Computed values

We ran r2SCAN on YVSi (P4/nmm, No. 129) and found that its 11 component of the elastic stiffness tensor in Voigt notation is 152 GPa, its 12 component of the elastic stiffness tensor in Voigt notation is 108 GPa, its 13 component of the elastic stiffness tensor in Voigt notation is 60.2 GPa, its 33 component of the elastic stiffness tensor in Voigt notation is 158 GPa, its 44 component of the elastic stiffness tensor in Voigt notation is 77.9 GPa and its 66 component of the elastic stiffness tensor in Voigt notation is 105 GPa.